Relaxed structures from a DFT study of Ge on Al's site next to Ti on Al's site in AlN (P63mc)

They can include metastable forms and reference structures, such as a clean host or a free molecule. Learned potentials proposed many of the starting structures, and made any amorphous part.

A periodic cell (Al148GeN150Ti, charge +2), relaxed in r2SCAN:
300
Lattice="15.5355 0 0 -7.7677 13.4541 0 0 0 14.9367" pbc="T T T"
Al -0.002 7.179 -0.001
N -0.001 1.792 1.904
N 3.107 1.791 1.902
N 6.214 1.793 1.899
N 9.321 1.794 1.899
N 12.428 1.793 1.899
N -1.554 4.48 1.906
N 1.555 4.477 1.898
N 4.661 4.484 1.903
N 7.767 4.485 1.9
N 10.875 4.485 1.901
N -3.113 7.178 1.902
N 0.002 7.175 1.938
N 3.114 7.177 1.903
N 6.216 7.176 1.899
N 9.32 7.177 1.899
N -4.664 9.867 1.9
N -1.56 9.87 1.901
N 1.557 9.87 1.902
N 4.661 9.867 1.901
N 7.767 9.867 1.899
N -6.216 12.557 1.9
N -3.11 12.558 1.899
N -0.001 12.558 1.899
N 3.108 12.558 1.898
N 6.214 12.557 1.9
Al -0.001 3.579 2.445
Al 3.116 3.579 2.445
Al -1.576 6.273 2.443
Al 1.575 6.268 2.417
Al -0.002 8.996 2.441
Al 1.554 0.889 2.482
Al 4.665 0.894 2.481
Al 7.769 0.899 2.485
Al 10.872 0.897 2.484
Al 13.976 0.892 2.482
Al 6.221 3.584 2.482
Al 9.319 3.586 2.485
Al 12.418 3.58 2.481
Al 4.674 6.278 2.48
Al 7.769 6.278 2.484
Al 10.864 6.277 2.483
Al -3.117 8.975 2.482
Al 3.113 8.977 2.48
Al 6.217 8.971 2.485
Al 9.317 8.97 2.486
Al -4.663 11.661 2.485
Al -1.556 11.67 2.482
Al 1.555 11.671 2.483
Al 4.66 11.662 2.485
Al 7.766 11.658 2.485
N 1.554 0.898 4.388
N 4.66 0.904 4.385
N 7.767 0.899 4.387
N 10.874 0.899 4.386
N 13.982 0.903 4.387
N 0.018 3.597 4.388
N 3.099 3.586 4.386
N 6.209 3.585 4.386
N 9.321 3.586 4.387
N 12.43 3.583 4.386
N 1.599 6.226 4.377
N -1.583 6.265 4.382
N 4.67 6.274 4.386
N 7.767 6.275 4.386
N 10.867 6.275 4.386
N -3.109 8.971 4.388
N -0.003 9.004 4.379
N 3.1 8.963 4.387
N 6.212 8.968 4.387
N 9.319 8.969 4.388
N -4.661 11.663 4.388
N -1.556 11.671 4.386
N 1.554 11.668 4.386
N 4.658 11.661 4.387
N 7.765 11.661 4.387
Ti -0.013 7.189 4.935
Al -0.001 1.754 4.987
Al 3.11 1.755 4.988
Al 6.219 1.792 4.98
Al 9.32 1.794 4.978
Al 12.421 1.785 4.981
Ge 1.568 4.442 4.992
Al -1.585 4.459 4.996
Al 4.693 4.495 4.988
Al 7.771 4.483 4.977
Al 10.866 4.481 4.979
Al -3.158 7.194 4.988
Al 3.169 7.195 4.992
Al 6.229 7.18 4.979
Al 9.312 7.177 4.978
Al -4.673 9.872 4.978
Al -1.592 9.903 4.987
Al 1.584 9.902 4.989
Al 4.669 9.873 4.977
Al 7.766 9.867 4.977
Al -6.217 12.548 4.978
Al -3.112 12.562 4.978
Al 0 12.566 4.98
Al 3.11 12.565 4.979
Al 6.212 12.553 4.977
N 0.001 1.797 6.876
N 3.104 1.795 6.877
N 6.212 1.794 6.878
N 9.321 1.794 6.877
N 12.43 1.795 6.878
N -1.55 4.484 6.877
N 1.554 4.482 6.865
N 4.656 4.485 6.877
N 7.766 4.485 6.876
N 10.877 4.485 6.877
N -3.108 7.176 6.877
N -0.001 7.174 6.856
N 3.107 7.173 6.876
N 6.212 7.175 6.877
N 9.32 7.176 6.877
N -4.661 9.867 6.877
N -1.556 9.868 6.876
N 1.553 9.866 6.877
N 4.658 9.865 6.875
N 7.766 9.867 6.876
N -6.216 12.559 6.877
N -3.11 12.559 6.876
N -0.001 12.557 6.878
N 3.107 12.557 6.877
N 6.214 12.558 6.875
Al 1.553 0.889 7.479
Al 4.666 0.893 7.475
Al 7.769 0.899 7.471
Al 10.872 0.897 7.471
Al 13.976 0.89 7.474
Al -0.025 3.566 7.495
Al 3.139 3.567 7.493
Al 6.222 3.585 7.473
Al 9.319 3.586 7.47
Al 12.415 3.58 7.478
Al -1.587 6.266 7.489
Al 1.579 6.291 7.495
Al 4.673 6.279 7.481
Al 7.768 6.278 7.471
Al 10.864 6.277 7.475
Al -3.116 8.975 7.478
Al -0.003 9.009 7.485
Al 3.113 8.978 7.479
Al 6.216 8.971 7.471
Al 9.318 8.97 7.47
Al -4.663 11.66 7.471
Al -1.556 11.671 7.475
Al 1.555 11.671 7.475
Al 4.661 11.662 7.47
Al 7.766 11.659 7.47
N 1.553 0.899 9.371
N 4.658 0.899 9.369
N 7.767 0.897 9.368
N 10.875 0.897 9.368
N 13.983 0.899 9.369
N 0.004 3.592 9.373
N 3.1 3.592 9.372
N 6.211 3.589 9.368
N 9.321 3.589 9.367
N 12.432 3.59 9.371
N -1.551 6.28 9.369
N 1.549 6.274 9.366
N 4.657 6.278 9.372
N 7.766 6.278 9.368
N 10.876 6.279 9.37
N -3.106 8.969 9.371
N -0.001 8.964 9.368
N 3.104 8.966 9.371
N 6.212 8.969 9.368
N 9.321 8.969 9.368
N -4.661 11.661 9.368
N -1.554 11.659 9.37
N 1.552 11.658 9.37
N 4.66 11.66 9.367
N 7.767 11.661 9.367
Al -0.001 1.787 9.968
Al 3.106 1.789 9.968
Al 6.215 1.794 9.961
Al 9.321 1.794 9.96
Al 12.427 1.792 9.963
Al -1.557 4.484 9.973
Al 1.553 4.482 9.984
Al 4.665 4.486 9.968
Al 7.768 4.485 9.96
Al 10.872 4.485 9.963
Al -3.113 7.178 9.968
Al -0.004 7.177 9.976
Al 3.112 7.178 9.971
Al 6.217 7.178 9.962
Al 9.319 7.177 9.961
Al -4.665 9.868 9.961
Al -1.558 9.869 9.968
Al 1.555 9.87 9.968
Al 4.663 9.868 9.962
Al 7.767 9.867 9.959
Al -6.216 12.554 9.961
Al -3.109 12.557 9.962
Al -0.001 12.559 9.962
Al 3.108 12.558 9.961
Al 6.214 12.555 9.96
N -0.001 1.796 11.863
N 3.106 1.795 11.863
N 6.213 1.794 11.859
N 9.321 1.794 11.858
N 12.428 1.795 11.86
N -1.553 4.487 11.868
N 1.553 4.487 11.874
N 4.659 4.484 11.863
N 7.767 4.485 11.858
N 10.875 4.485 11.86
N -3.105 7.174 11.865
N 0 7.175 11.87
N 3.103 7.174 11.866
N 6.213 7.175 11.859
N 9.321 7.176 11.858
N -4.661 9.866 11.859
N -1.552 9.865 11.864
N 1.551 9.865 11.864
N 4.659 9.866 11.859
N 7.767 9.866 11.857
N -6.215 12.558 11.859
N -3.108 12.557 11.859
N -0.001 12.557 11.859
N 3.106 12.557 11.858
N 6.213 12.558 11.858
Al 4.663 0.896 12.448
Al 7.768 0.898 12.447
Al 10.873 0.897 12.447
Al 13.979 0.894 12.449
Al 6.217 3.586 12.449
Al 9.32 3.587 12.447
Al 12.423 3.586 12.45
Al 7.768 6.278 12.447
Al 10.871 6.278 12.449
Al -3.111 8.971 12.45
Al 6.215 8.97 12.448
Al 9.319 8.97 12.447
Al -4.662 11.66 12.448
Al -1.554 11.663 12.448
Al 1.553 11.664 12.448
Al 4.66 11.661 12.447
Al 7.766 11.659 12.447
Al 1.553 0.894 12.45
Al -0.003 3.584 12.456
Al 3.112 3.585 12.454
Al -1.557 6.279 12.459
Al 1.554 6.281 12.462
Al 4.664 6.278 12.45
Al -0.001 8.973 12.457
Al 3.109 8.973 12.45
N 4.661 0.896 14.348
N 7.768 0.897 14.347
N 10.874 0.897 14.347
N 13.981 0.896 14.349
N 6.215 3.587 14.349
N 9.321 3.587 14.348
N 7.768 6.278 14.347
N 10.873 6.278 14.349
N 6.214 8.97 14.348
N 9.32 8.969 14.347
N -4.662 11.66 14.348
N -1.554 11.662 14.349
N 1.553 11.662 14.348
N 4.66 11.66 14.348
N 7.767 11.66 14.348
N 1.553 0.896 14.351
N -0.002 3.585 14.358
N 3.109 3.586 14.356
N 12.427 3.587 14.351
N -1.553 6.28 14.366
N 1.553 6.28 14.369
N 4.662 6.278 14.351
N -3.109 8.971 14.35
N -0.001 8.969 14.364
N 3.108 8.971 14.351
Al -0.002 1.784 14.932
Al 3.109 1.786 14.931
Al 6.216 1.793 14.933
Al 9.321 1.794 14.934
Al 12.425 1.79 14.933
Al -1.56 4.479 14.93
Al 1.555 4.477 14.921
Al 4.668 4.484 14.931
Al 7.769 4.485 14.934
Al 10.87 4.484 14.934
Al -3.118 7.18 14.931
Al 3.118 7.181 14.929
Al 6.219 7.178 14.933
Al 9.318 7.177 14.933
Al -4.666 9.868 14.934
Al -1.562 9.873 14.93
Al 1.559 9.874 14.931
Al 4.665 9.87 14.934
Al 7.767 9.867 14.934
Al -6.216 12.553 14.934
Al -3.109 12.557 14.933
Al 0 12.56 14.933
Al 3.108 12.559 14.933
Al 6.213 12.555 14.934

A periodic cell (Al148GeN150Ti, charge +1, net moment 1 μB), relaxed in r2SCAN:
300
Lattice="15.5355 0 0 -7.7677 13.4541 0 0 0 14.9367" pbc="T T T"
Al -0.001 1.794 0.002
Al 3.105 1.793 0.003
Al 6.214 1.789 0.008
Al 9.32 1.789 0.008
Al 12.429 1.793 0.003
Al -1.553 4.485 0.002
Al 1.551 4.485 0.002
Al 4.655 4.485 0.007
Al 7.767 4.487 0.025
Al 10.879 4.485 0.007
Al -3.103 7.178 0.002
Al -0.001 7.176 0.001
Al 3.102 7.178 0.002
Al 6.213 7.176 0.014
Al 9.321 7.176 0.014
Al -4.658 9.868 0.001
Al -1.553 9.867 0.002
Al 1.552 9.867 0.002
Al 4.657 9.868 0.001
Al 7.767 9.869 0.002
Al -6.215 12.558 0.002
Al -3.107 12.556 0.002
Al -0.001 12.555 0.004
Al 3.106 12.556 0.002
Al 6.214 12.558 0.002
N -0.001 1.794 1.901
N 3.106 1.794 1.902
N 6.214 1.793 1.903
N 9.32 1.793 1.903
N 12.428 1.794 1.902
N -1.554 4.484 1.901
N 1.552 4.484 1.901
N 4.658 4.482 1.901
N 7.767 4.49 1.925
N 10.876 4.482 1.901
N -3.105 7.177 1.899
N -0.001 7.176 1.899
N 3.103 7.177 1.899
N 6.217 7.173 1.919
N 9.317 7.173 1.919
N -4.658 9.868 1.899
N -1.554 9.867 1.901
N 1.552 9.867 1.901
N 4.657 9.868 1.899
N 7.767 9.869 1.899
N -6.215 12.557 1.901
N -3.107 12.558 1.9
N -0.001 12.558 1.903
N 3.105 12.558 1.9
N 6.213 12.557 1.901
Al 1.552 0.896 2.49
Al 4.658 0.895 2.491
Al 7.767 0.895 2.493
Al 10.876 0.895 2.491
Al 13.982 0.896 2.49
Al -0.001 3.587 2.491
Al 3.102 3.585 2.492
Al 6.206 3.584 2.492
Al 9.328 3.584 2.492
Al 12.432 3.585 2.492
Al -1.551 6.278 2.489
Al 1.55 6.278 2.489
Al 4.65 6.276 2.485
Al 7.767 6.282 2.52
Al 10.885 6.276 2.485
Al -3.105 8.971 2.49
Al -0.001 8.97 2.49
Al 3.104 8.971 2.49
Al 6.211 8.98 2.484
Al 9.323 8.98 2.484
Al -4.66 11.663 2.489
Al -1.554 11.66 2.491
Al 1.553 11.66 2.491
Al 4.659 11.663 2.489
Al 7.767 11.664 2.49
N 1.552 0.896 4.39
N 4.657 0.895 4.39
N 7.767 0.898 4.395
N 10.877 0.895 4.39
N 13.982 0.896 4.39
N -0.001 3.586 4.391
N 3.103 3.586 4.393
N 6.202 3.582 4.388
N 9.332 3.582 4.388
N 12.431 3.586 4.393
N -1.55 6.276 4.388
N 1.548 6.276 4.388
N 4.643 6.273 4.381
N 10.891 6.273 4.381
N -3.106 8.97 4.391
N -0.001 8.969 4.39
N 3.105 8.97 4.391
N 6.209 8.984 4.381
N 9.325 8.984 4.381
N -4.66 11.664 4.388
N -1.554 11.661 4.391
N 1.553 11.661 4.391
N 4.659 11.664 4.388
N 7.767 11.662 4.391
N 7.767 6.285 4.461
Al 6.17 7.199 4.947
Al 9.364 7.199 4.947
Al -0.001 1.793 4.978
Al 3.103 1.791 4.978
Al 6.208 1.786 4.978
Al 9.326 1.786 4.978
Al 12.431 1.791 4.978
Al 7.767 4.449 4.965
Al -1.551 4.484 4.979
Al 1.549 4.484 4.979
Al 4.652 4.483 4.976
Al 10.882 4.483 4.976
Al -3.094 7.177 4.978
Al -0.001 7.176 4.978
Al 3.093 7.177 4.978
Al -4.654 9.876 4.978
Al -1.552 9.868 4.979
Al 1.55 9.868 4.979
Al 4.653 9.876 4.978
Al 7.767 9.87 4.974
Al -6.214 12.558 4.978
Al -3.108 12.557 4.979
Al -0.001 12.555 4.98
Al 3.106 12.557 4.979
Al 6.213 12.558 4.978
N 6.089 7.231 6.845
N 9.445 7.231 6.845
N -0.001 1.792 6.88
N 3.104 1.791 6.881
N 6.203 1.776 6.883
N 9.331 1.776 6.883
N 12.43 1.791 6.881
N 7.767 4.375 6.851
N -1.552 4.483 6.882
N 1.551 4.483 6.882
N 4.658 4.482 6.885
N 10.876 4.482 6.885
N -3.079 7.177 6.879
N -0.001 7.177 6.879
N 3.078 7.177 6.879
N -4.646 9.885 6.879
N -1.551 9.869 6.88
N 1.549 9.869 6.88
N 4.645 9.885 6.879
N 7.767 9.859 6.88
N -6.215 12.556 6.88
N -3.106 12.558 6.88
N -0.001 12.556 6.881
N 3.105 12.558 6.88
N 6.214 12.556 6.88
Ti 7.767 6.353 7.298
Al 6.206 3.564 7.44
Al 9.328 3.564 7.44
Al 1.55 0.895 7.468
Al 4.652 0.889 7.468
Al 7.767 0.891 7.464
Al 10.882 0.889 7.468
Al 13.984 0.895 7.468
Al -0.001 3.583 7.468
Al 3.099 3.581 7.466
Al 12.435 3.581 7.466
Al -1.54 6.276 7.471
Al 1.539 6.276 7.471
Al 4.608 6.276 7.474
Al 10.927 6.276 7.474
Al -3.1 8.973 7.467
Al -0.001 8.97 7.468
Al 3.098 8.973 7.467
Al 6.189 9.004 7.472
Al 9.345 9.004 7.472
Al -4.657 11.67 7.47
Al -1.554 11.66 7.468
Al 1.552 11.66 7.468
Al 4.656 11.67 7.47
Al 7.767 11.662 7.468
N 1.553 0.897 9.369
N 4.661 0.903 9.371
N 7.767 0.899 9.37
N 10.873 0.903 9.371
N 13.981 0.897 9.369
N -0.001 3.585 9.369
N 3.113 3.586 9.369
N 6.228 3.596 9.375
N 9.306 3.596 9.375
N 12.421 3.586 9.369
N -1.553 6.276 9.372
N 1.551 6.276 9.372
N 4.655 6.278 9.373
N 7.767 6.266 9.405
N 10.879 6.279 9.373
N -3.108 8.97 9.369
N -0.001 8.969 9.369
N 3.106 8.97 9.369
N 6.213 8.969 9.37
N 9.321 8.969 9.37
N -4.661 11.663 9.371
N -1.555 11.662 9.369
N 1.554 11.662 9.369
N 4.66 11.663 9.371
N 7.767 11.658 9.369
Al -0.001 1.792 9.96
Al 3.102 1.791 9.962
Al 6.214 1.767 9.97
Al 9.32 1.767 9.97
Al 12.432 1.791 9.962
Al -1.551 4.483 9.959
Al 1.55 4.483 9.959
Al 4.637 4.498 9.971
Ge 7.767 4.491 9.963
Al 10.897 4.498 9.971
Al -3.097 7.181 9.964
Al -0.001 7.177 9.962
Al 3.096 7.181 9.964
Al 6.192 7.191 9.97
Al 9.342 7.191 9.97
Al -4.656 9.871 9.962
Al -1.553 9.867 9.959
Al 1.551 9.867 9.958
Al 4.654 9.871 9.962
Al 7.767 9.87 9.963
Al -6.216 12.558 9.96
Al -3.108 12.556 9.96
Al -0.001 12.551 9.959
Al 3.107 12.556 9.96
Al 6.214 12.558 9.96
N -0.001 1.793 11.859
N 3.107 1.794 11.86
N 6.215 1.796 11.861
N 9.319 1.796 11.861
N 12.427 1.794 11.86
N -1.555 4.484 11.858
N 1.554 4.484 11.858
N 4.663 4.485 11.862
N 7.767 4.478 11.855
N 10.871 4.485 11.862
N -3.108 7.175 11.862
N -0.001 7.176 11.86
N 3.106 7.175 11.862
N 6.211 7.174 11.863
N 9.323 7.174 11.863
N -4.661 9.866 11.86
N -1.554 9.867 11.858
N 1.553 9.867 11.858
N 4.66 9.866 11.86
N 7.767 9.863 11.862
N -6.215 12.557 11.859
N -3.107 12.558 11.859
N -0.001 12.559 11.858
N 3.106 12.558 11.859
N 6.214 12.557 11.859
Al -0.001 3.586 12.449
Al -0.001 8.97 12.449
Al -4.662 11.662 12.45
Al -1.554 11.659 12.45
Al 1.553 11.659 12.45
Al 4.66 11.662 12.45
Al 7.767 11.662 12.45
Al 1.551 0.896 12.45
Al 4.655 0.893 12.453
Al 7.767 0.891 12.457
Al 10.879 0.893 12.453
Al 13.983 0.896 12.45
Al 3.1 3.585 12.453
Al 6.192 3.573 12.47
Al 9.343 3.573 12.47
Al 12.434 3.585 12.453
Al -1.552 6.278 12.45
Al 1.55 6.278 12.45
Al 4.655 6.282 12.46
Al 7.767 6.304 12.462
Al 10.879 6.282 12.46
Al -3.105 8.971 12.451
Al 3.104 8.971 12.451
Al 6.211 8.974 12.456
Al 9.323 8.974 12.456
N 1.553 0.897 14.348
N 4.661 0.899 14.349
N 10.873 0.899 14.349
N 13.981 0.897 14.348
N -0.001 3.587 14.348
N 3.108 3.588 14.349
N 12.426 3.588 14.349
N -1.554 6.278 14.348
N 1.553 6.278 14.348
N -3.107 8.97 14.348
N -0.001 8.97 14.348
N 3.105 8.97 14.348
N -4.661 11.661 14.348
N -1.554 11.661 14.348
N 1.552 11.661 14.348
N 4.66 11.661 14.348
N 7.767 11.66 14.348
N 7.767 0.898 14.351
N 6.219 3.591 14.355
N 9.315 3.591 14.355
N 4.661 6.279 14.356
N 7.767 6.273 14.352
N 10.873 6.279 14.356
N 6.213 8.966 14.354
N 9.321 8.966 14.354

A periodic cell (Al148GeN150Ti, charge -1, net moment 1 μB), relaxed in r2SCAN:
300
Lattice="15.5355 0 0 -7.7677 13.4541 0 0 0 14.9367" pbc="T T T"
Al -0.011 1.789 0.006
Al 3.103 1.793 0
Al 9.322 1.767 0.012
Al 12.414 1.774 0.007
Al 1.549 4.483 0
Al 4.658 4.484 0
Al 10.87 4.475 0.003
Al -3.112 7.171 -0.001
Al 9.317 7.174 0.002
Al -4.668 9.865 -0.001
Al 4.637 9.881 0.012
Al 7.756 9.868 0.003
Al 6.189 12.556 0.007
Ge 2.946 12.465 0.073
N 1.56 9.778 1.837
N -0.074 12.608 1.837
N -0.005 1.792 1.907
N 3.106 1.796 1.899
N 6.211 1.81 1.894
N 9.34 1.796 1.917
N 12.441 1.825 1.903
N -1.547 4.493 1.896
N 1.554 4.484 1.899
N 4.66 4.485 1.899
N 7.766 4.488 1.897
N 10.875 4.489 1.905
N -3.108 7.177 1.898
N -0.005 7.168 1.893
N 3.118 7.166 1.894
N 6.216 7.174 1.897
N 9.321 7.177 1.902
N -4.661 9.866 1.898
N -1.552 9.868 1.886
N 4.671 9.883 1.917
N 7.771 9.866 1.905
N -6.205 12.56 1.896
N -3.117 12.558 1.893
N 6.247 12.554 1.903
Ti 1.758 11.779 2.267
Al 1.553 0.898 2.49
Al 4.664 0.897 2.482
Al 7.765 0.905 2.491
Al 13.972 0.892 2.508
Al 0 3.589 2.49
Al 3.107 3.589 2.488
Al 6.213 3.593 2.49
Al 9.317 3.597 2.499
Al 12.441 3.61 2.498
Al -1.551 6.283 2.488
Al 1.555 6.283 2.482
Al 4.664 6.276 2.49
Al 7.768 6.28 2.489
Al 10.876 6.283 2.493
Al -3.102 8.974 2.484
Al 0.008 8.971 2.482
Al 3.112 8.964 2.491
Al 6.219 8.962 2.499
Al 9.324 8.969 2.493
Al -4.656 11.661 2.488
Al -1.549 11.667 2.482
Al 7.792 11.662 2.498
Al 10.916 1.02 2.652
Al 4.787 11.636 2.652
N 3.334 12.689 2.767
N 1.559 0.9 4.391
N 4.66 0.901 4.384
N 7.768 0.912 4.392
N 13.985 0.9 4.411
N 0.004 3.593 4.391
N 3.108 3.589 4.388
N 6.213 3.594 4.39
N 9.309 3.622 4.396
N 12.449 3.622 4.397
N -1.549 6.288 4.387
N 1.556 6.277 4.384
N 4.665 6.275 4.39
N 7.771 6.282 4.389
N 10.878 6.286 4.392
N 6.237 8.943 4.396
N -3.103 8.973 4.384
N 0.002 8.963 4.381
N 3.12 8.964 4.392
N 9.329 8.97 4.392
N -4.651 11.661 4.387
N -1.559 11.667 4.381
N 7.807 11.662 4.397
N 10.879 1.068 4.543
N 1.518 11.64 4.464
N 4.81 11.579 4.543
Al 3.145 12.58 4.759
Al 0.007 1.799 4.984
Al 3.11 1.797 4.977
Al 6.213 1.797 4.976
Al 9.296 1.84 5.029
Al 12.459 1.844 5.041
Al -1.541 4.503 4.985
Al 1.557 4.488 4.977
Al 4.66 4.485 4.98
Al 7.762 4.497 4.985
Al 10.878 4.491 4.984
Al -3.102 7.182 4.976
Al 0.005 7.182 4.972
Al 3.108 7.175 4.976
Al 6.221 7.165 4.985
Al 9.324 7.178 4.98
Al 4.687 9.823 5.029
Al -4.654 9.869 4.976
Al -1.542 9.874 4.965
Al 1.557 9.881 4.971
Al 7.773 9.867 4.984
Al -6.193 12.56 4.985
Al -3.1 12.56 4.972
Al 0.014 12.555 4.971
Al 6.272 12.561 5.041
N 3.127 12.57 6.821
N 0.012 1.802 6.885
N 3.107 1.797 6.878
N 6.204 1.803 6.875
N 9.297 1.818 6.916
N 12.462 1.82 6.925
N -1.547 4.494 6.885
N 1.556 4.485 6.878
N 4.659 4.485 6.88
N 7.764 4.493 6.885
N 10.877 4.49 6.886
N -3.106 7.178 6.877
N 0.001 7.172 6.873
N 3.109 7.163 6.875
N 6.218 7.169 6.885
N 9.322 7.177 6.882
N 1.558 9.846 6.882
N 4.668 9.834 6.916
N -4.659 9.868 6.877
N -1.555 9.867 6.866
N 7.772 9.867 6.886
N -6.204 12.56 6.885
N -3.111 12.561 6.873
N -0.016 12.573 6.882
N 6.252 12.575 6.925
Al 10.879 0.892 7.413
Al 1.575 11.674 7.386
Al 4.657 11.668 7.413
Al 1.558 0.899 7.472
Al 4.659 0.899 7.464
Al 7.756 0.903 7.466
Al 13.999 0.908 7.493
Al 0.003 3.592 7.472
Al 3.107 3.589 7.468
Al 6.213 3.591 7.469
Al 9.318 3.601 7.483
Al 12.434 3.604 7.487
Al -1.551 6.284 7.468
Al 1.554 6.278 7.464
Al 4.661 6.277 7.469
Al 7.769 6.28 7.476
Al 10.876 6.282 7.47
Al -3.104 8.972 7.461
Al 0.001 8.97 7.452
Al 3.106 8.958 7.466
Al 6.223 8.962 7.483
Al 9.324 8.97 7.47
Al -4.655 11.661 7.468
Al -1.554 11.662 7.452
Al 7.783 11.658 7.487
N 10.873 0.903 9.338
N -0.014 8.96 9.348
N -1.57 11.654 9.348
N 1.547 11.657 9.321
N 4.664 11.658 9.338
N 1.553 0.897 9.373
N 4.655 0.898 9.364
N 7.755 0.907 9.359
N 13.989 0.902 9.385
N -0.001 3.588 9.373
N 3.105 3.587 9.369
N 6.211 3.591 9.37
N 9.319 3.6 9.377
N 12.426 3.598 9.382
N -1.558 6.277 9.368
N 1.551 6.275 9.364
N 4.661 6.276 9.37
N 7.767 6.279 9.376
N 10.872 6.281 9.371
N -3.114 8.966 9.361
N 3.109 8.955 9.359
N 6.223 8.963 9.377
N 9.321 8.968 9.371
N -4.665 11.659 9.368
N 7.775 11.654 9.382
Al 9.321 1.792 9.93
Al 12.421 1.792 9.942
Al -0.003 7.173 9.949
Al -1.559 9.864 9.94
Al 1.549 9.858 9.902
Al 4.659 9.868 9.93
Al -3.112 12.557 9.949
Al -0.01 12.558 9.902
Al 3.103 12.556 9.896
Al 6.208 12.553 9.942
Al 0 1.795 9.968
Al 3.105 1.794 9.959
Al 6.208 1.795 9.954
Al -1.555 4.485 9.964
Al 1.551 4.484 9.959
Al 4.658 4.484 9.958
Al 7.765 4.485 9.964
Al 10.872 4.489 9.966
Al -3.11 7.176 9.956
Al 3.105 7.171 9.954
Al 6.212 7.174 9.964
Al 9.32 7.176 9.962
Al -4.663 9.866 9.956
Al 7.769 9.863 9.966
Al -6.215 12.557 9.964
N 9.317 1.791 11.834
N 12.42 1.787 11.845
N -0.008 7.163 11.847
N 1.544 9.834 11.793
N -1.564 9.861 11.838
N 4.655 9.865 11.834
N 3.087 12.547 11.798
N -3.123 12.558 11.847
N -0.034 12.567 11.793
N 6.203 12.555 11.845
N -0.005 1.792 11.866
N 3.1 1.793 11.859
N 6.203 1.797 11.852
N -1.56 4.478 11.863
N 1.549 4.481 11.859
N 4.656 4.483 11.858
N 7.765 4.483 11.864
N 10.869 4.483 11.864
N -3.113 7.172 11.856
N 3.104 7.166 11.852
N 6.21 7.175 11.864
N 9.318 7.174 11.862
N -4.668 9.864 11.856
N 7.762 9.864 11.864
N -6.224 12.557 11.863
Al 1.514 11.638 12.319
Al 4.655 0.895 12.444
Al 7.763 0.894 12.416
Al 10.864 0.875 12.406
Al 13.97 0.891 12.442
Al 3.103 3.586 12.448
Al 6.209 3.586 12.447
Al 9.318 3.575 12.447
Al 12.42 3.575 12.446
Al -1.56 6.273 12.445
Al 1.548 6.277 12.444
Al 4.656 6.277 12.447
Al -3.112 8.967 12.442
Al -0.009 8.962 12.419
Al 3.102 8.968 12.416
Al 6.201 8.975 12.447
Al -4.67 11.659 12.445
Al -1.565 11.658 12.419
Al 4.635 11.663 12.406
Al 7.752 11.66 12.446
Al 1.547 0.896 12.452
Al -0.005 3.584 12.452
Al 7.764 6.277 12.451
Al 10.87 6.275 12.451
Al 9.315 8.969 12.451
N 1.41 11.578 14.163
N 4.655 0.896 14.344
N 7.764 0.902 14.317
N 10.866 0.869 14.304
N 13.971 0.892 14.348
N 3.104 3.587 14.347
N 6.21 3.588 14.345
N 12.418 3.571 14.347
N -1.565 6.266 14.343
N 1.549 6.275 14.344
N 4.658 6.277 14.345
N 7.764 6.277 14.349
N -0.027 8.942 14.315
N -3.119 8.963 14.341
N 3.109 8.965 14.317
N -4.678 11.658 14.343
N -1.592 11.652 14.315
N 4.631 11.668 14.304
N 7.747 11.661 14.347
N 1.546 0.897 14.35
N -0.005 3.583 14.35
N 9.32 3.57 14.351
N 10.868 6.272 14.35
N 6.197 8.979 14.351
N 9.312 8.968 14.35
Al 6.214 1.792 14.931
Al -1.563 4.475 14.935
Al 7.767 4.479 14.934
Al -0.011 7.166 14.932
Al 3.104 7.178 14.931
Al 6.208 7.179 14.934
Al 1.533 9.828 14.889
Al -1.56 9.863 14.921
Al -6.228 12.555 14.935
Al -3.122 12.554 14.932
Al -0.044 12.56 14.889
